Simulation summary

1. the transition state of the gas-phase ligand exchange Pt(CH2CHCH2)2 + SiH2Cl2 → Pt(CH2CHCH2)Cl + SiH2ClCH2CHCH2, singlet path, step 2 of 2: ωB97X-D3(BJ) separation of the silicon and carbon atoms between which the reaction forms a bond 2.21 Å, Mayer bond order of the Si–C bond formed in the reaction 0.60
2. the gas-phase protolysis SiH(CH3)3 + HCl → SiHCl(CH3)2 + CH4: ωB97X-D3(BJ) r(Si–C) of the reacting bond in the first reactant 1.87 Å, MBO of the reacting Si–C bond in reactant 1 1.11, Si partial charge in the first reactant (Hirshfeld scheme) 0.36 e, length of the reacting H–Cl bond in the second reactant 1.28 Å, second-reactant Mayer bond order for the H–Cl bond that undergoes reaction 0.99
3. gaseous SiMe3(SiCl3): PBE0-D3(BJ) central-atom-to-ligand Si-C distance 1.870 Å, Si-Si distance (centre to ligand) 2.339 Å, intrinsic atomic orbital (IAO) charge of the central Si atom 0.89 e, Bader charge of the central Si atom 2.65 e
4. the second transition state in the aqueous cleavage of the Si-C bond of Si(OH)2F-CH3 (a cluster model of a low-k organosilicate) by acid hydrolysis with H3O⁺, 3 further explicit waters, etchant at 1 mol/L, associative path; at this point: Si-C breaks and 2 H transfers: B3LYP-D4/C-PCM length of the Si–C bond to the leaving group 2.037 Å, magnitude of the unstable-mode frequency 1178 1/cm
5. first transition state in the aqueous cleavage of the Si-C bond of SiF3-CH3 (a cluster model of a low-k organosilicate) by HF, 1 further explicit water, etchant at 1 mol/L, associative path; at this point: Si-F forms and H transfer: B3LYP-D4/C-PCM length of the Si–C bond to the leaving group 1.842 Å, magnitude of the unstable-mode frequency 217 1/cm, incipient Si–F bond length 2.044 Å, angle between the forming bond and the leaving-group bond 85 deg
6. first transition state in the aqueous cleavage of the Si-C bond of Si(OH)3-CH2SiH3 (a cluster model of SiC or SiCO) by two HF, 3 further explicit waters, etchant at 1 mol/L, its parts already together, associative path; at this point: Si-F forms: B3LYP-D4/C-PCM length of the Si–C bond to the leaving group 1.856 Å, magnitude of the unstable-mode frequency 139 1/cm, incipient Si–F bond length 2.213 Å, angle between the forming bond and the leaving-group bond 85 deg
7. the first transition state in the aqueous cleavage of the Si-C bond of Si(OH)3-C(SiH3)3 (a cluster model of SiC or SiCO) by F⁻, 3 further explicit waters, etchant at 1 mol/L, associative path; at this point: Si-F forms: B3LYP-D4/C-PCM length of the Si–C bond to the leaving group 1.907 Å, magnitude of the unstable-mode frequency 160 1/cm, incipient Si–F bond length 2.153 Å, angle between the forming bond and the leaving-group bond 180 deg
8. transition state of the gas-phase reaction Mo(MeCp)(CO)2(NO) + SiH(NH2)3 → MoH(CO)2(NO) + Si(NH2)3(cyclo[C(CH3)CHCHCHCH]), singlet path; second reactant: a molecular model of a hydride on nitride; surface modeled: silicon nitride: ωB97X-D3(BJ) (remark: another of the model's groups binds in the highest saddle, which may lie too low) d(Si–C) of the forming bond 2.24 Å, Mayer bond order of the forming Si-C bond 0.60
9. third transition state in the aqueous cleavage of the Si-C bond of Si(NH2)3-CH2SiH3 (a cluster model of SiCN) by acid hydrolysis with H3O⁺, 3 further explicit waters, etchant at 1 mol/L, associative path; at this point: Si-C breaks and H transfer: B3LYP-D4/C-PCM length of the Si–C bond to the leaving group 2.749 Å, magnitude of the unstable-mode frequency 774 1/cm
10. first transition state in the aqueous cleavage of the Si-C bond of Si(OH)3-CH2SiH3 (a cluster model of SiC or SiCO) by F⁻, 6 further explicit waters, etchant at 1 mol/L, associative path; at this point: Si-F forms: B3LYP-D4/C-PCM length of the Si–C bond to the leaving group 1.861 Å, magnitude of the unstable-mode frequency 155 1/cm, incipient Si–F bond length 2.227 Å, angle between the forming bond and the leaving-group bond 85 deg
11. gaseous SiMe3(nBu), name: butyltrimethylsilane: ωB97X-D3(BJ) Si–C distance (center to ligand) 1.879 Å, min ∠C-Si-C 109 deg, ∠(C–Si–C)_max 110 deg
12. gaseous Si(nBu)F3⁻, doublet, anion of: butyltrifluorosilane: ωB97X-D3(BJ) (remark: the ion is at best metastable) Si–C distance (center to ligand) 1.909 Å, shortest Si–F bond length (central atom to ligand) 1.653 Å, longest Si(center)–F(ligand) distance 1.713 Å, smallest C–Si–F bond angle 96 deg, largest C–Si–F bond angle 105 deg, min ∠F-Si-F 93 deg
13. gaseous SiMe2(SMe), name: (methanethiolato)dimethylsilicon: ωB97X-D3(BJ) Si–C distance (center to ligand) 1.875 Å, distance between the silicon and sulfur atoms 2.128 Å, C–Si–C angle 111 deg, smallest C–Si–S bond angle 106 deg, largest C–Si–S bond angle 111 deg
14. gaseous Si(nPr)(OMe)2⁺, singlet, cation of: dimethoxo(propyl)silicon: ωB97X-D3(BJ) Si–C distance (center to ligand) 1.828 Å, Si–O distance (center to ligand) 1.568 Å, smallest C–Si–O bond angle 118 deg, largest C–Si–O bond angle 126 deg, O–Si–O angle 117 deg
15. gaseous Si(nBu)Cl3, name: butyltrichlorosilane: ωB97X-D3(BJ) Si–C distance (center to ligand) 1.843 Å, Si–Cl distance (center to ligand) 2.037 Å, carbon–silicon–chlorine angle 111 deg, Cl–Si–Cl angle 108 deg
16. the transition state of the gas-phase ligand exchange Zn(CH3)2 + SiH3N(CH3)2 → Zn(N(CH3)2)(CH3) + SiH3CH3, singlet path: ωB97X-D3(BJ) d(Si–C) of the forming bond 2.22 Å, Mayer bond order of the forming Si-C bond 0.63
17. transition state for the gas-phase ligand-exchange reaction Nb(CH3)3Cl2 + Si2H6 → NbH(CH3)2Cl2 + CH3SiH2SiH3, singlet path: ωB97X-D3(BJ) d(Si–C) of the forming bond 2.27 Å, Mayer bond order of the forming Si-C bond 0.48
18. intermediate in the aqueous cleavage of the Si-C bond of Si(OH)3-C2H5 (a cluster model of a low-k film, as made or after a plasma) by F⁻, 3 further explicit waters, etchant at 1 mol/L, associative path; at this point: adduct: B3LYP-D4/C-PCM length of the Si–C bond to the leaving group 1.886 Å, interatomic distance between Si and F in the new bond 1.802 Å, angle between the newly bound group and the leaving group at the reaction center 91 deg
19. gaseous SiMe(NH2)3: PBE0-D3(BJ) central-atom-to-ligand Si-C distance 1.867 Å, central-atom-to-ligand Si-N distance 1.723 Å, intrinsic atomic orbital (IAO) charge of the central Si atom 1.48 e, Bader charge of the central Si atom 3.10 e
20. gaseous SiMeF2⁻, singlet, anion of: difluoro(methyl)silicon: ωB97X-D3(BJ) distance between the silicon and carbon atoms 1.939 Å, Si–F distance (center to ligand) 1.690 Å, smallest C–Si–F bond angle 96 deg, largest C–Si–F bond angle 97 deg, F–Si–F angle 98 deg
21. third transition state in the aqueous cleavage of the Si-C bond of SiF3-CH3 (a cluster model of a low-k organosilicate) by acid hydrolysis with H3O⁺, 3 further explicit waters, etchant at 1 mol/L, associative path; at this point: Si-O breaks: B3LYP-D4/C-PCM length of the Si–C bond to the leaving group 1.841 Å, magnitude of the unstable-mode frequency 57 1/cm
22. gaseous Si(CF3)Cl3⁺, doublet, cation of: trichloro(trifluoromethyl)silane: ωB97X-D3(BJ) distance between the silicon and carbon atoms 2.479 Å, Si–Cl distance (center to ligand) 1.963 Å, carbon–silicon–chlorine angle 97 deg, Cl–Si–Cl angle 118 deg
23. gaseous SiMe3(nPr), name: trimethyl(propyl)silane: ωB97X-D3(BJ) Si–C distance (center to ligand) 1.879 Å, min ∠C-Si-C 109 deg, ∠(C–Si–C)_max 110 deg
24. intermediate in the aqueous cleavage of the Si-C bond of Si(CH2SiH3)2F-CH2SiH3 (a cluster model of SiC or SiCO) by F⁻, 3 further explicit waters, etchant at 1 mol/L, associative path; at this point: adduct: B3LYP-D4/C-PCM length of the Si–C bond to the leaving group 1.891 Å
25. second transition state in the aqueous cleavage of the Si-C bond of SiF-CH2 at a corner of the cage Si4(CH2)6, whose other corners bear H (a cluster model of SiC) by OH⁻, 3 further explicit waters, etchant at 1 mol/L, associative path; at this point: Si-C breaks and H transfer: B3LYP-D4/C-PCM length of the Si–C bond to the leaving group 2.829 Å, magnitude of the unstable-mode frequency 276 1/cm
26. the intermediate in the aqueous cleavage of the Si-C bond of Si(CH2SiH3)(OH)2-CH2SiH3 (a cluster model of SiC or SiCO) by acid hydrolysis with H3O⁺, 3 further explicit waters, etchant at 1 mol/L, direct path with no adduct; at this point: with the bond whole: B3LYP-D4/C-PCM length of the Si–C bond to the leaving group 2.358 Å
27. transition state of the gas-phase ligand exchange Al(CH3CH(CH3)O)(CH3)2 + SiH3N(CH3)2 → Al(CH3CH(CH3)O)(N(CH3)2)(CH3) + SiH3CH3, singlet path: ωB97X-D3(BJ) d(Si–C) of the forming bond 2.17 Å, Mayer bond order of the forming Si-C bond 0.64
28. the gas-phase ligand exchange Si(CH3)3(N(CH3)2) + SiH3N(CH3)2 → Si(CH3)2(N(CH3)2)2 + SiH3CH3: ωB97X-D3(BJ) r(Si–C) of the reacting bond in the first reactant 1.87 Å, MBO of the reacting Si–C bond in reactant 1 1.13, Si partial charge in the first reactant (Hirshfeld scheme) 0.41 e, length of the reacting Si–N bond in the second reactant 1.72 Å, second-reactant Mayer bond order for the Si–N bond that undergoes reaction 1.11, net atomic charge of Si in the second reactant from Hirshfeld analysis 0.34 e
29. gaseous SiMe(NMe2)3: PBE0-D3(BJ) central-atom-to-ligand Si-C distance 1.869 Å, central-atom-to-ligand Si-N distance 1.723 Å, intrinsic atomic orbital (IAO) charge of the central Si atom 1.43 e, Bader charge of the central Si atom 3.09 e
30. intermediate in the aqueous cleavage of the Si-C bond of Si(CH2SiH3)F2-CH2SiH3 (a cluster model of SiC or SiCO) by HF2⁻, 3 further explicit waters, etchant at 1 mol/L, associative path; at this point: adduct: B3LYP-D4/C-PCM length of the Si–C bond to the leaving group 1.873 Å
31. first transition state in the aqueous cleavage of the Si-C bond of Si(OH)3-C2H5 (a cluster model of a low-k film, as made or after a plasma) by OH⁻, 3 further explicit waters, etchant at 1 mol/L, associative path; at this point: Si-O forms: B3LYP-D4/C-PCM length of the Si–C bond to the leaving group 1.872 Å, magnitude of the unstable-mode frequency 195 1/cm, incipient Si–O bond length 2.330 Å, angle between the forming bond and the leaving-group bond 85 deg
32. the second transition state in the aqueous cleavage of the Si-C bond of Si(OH)3-CH2Cl (a cluster model of a low-k film, as made or after a plasma) by OH⁻, 3 further explicit waters, etchant at 1 mol/L, associative path; at this point: Si-C breaks and H transfer: B3LYP-D4/C-PCM length of the Si–C bond to the leaving group 2.816 Å, magnitude of the unstable-mode frequency 246 1/cm